Calculations on LiVTe2 in C2/m, #12 with r2SCAN yield a net magnetization of 0.25 T and an electron spin polarisation at εF of 82 %.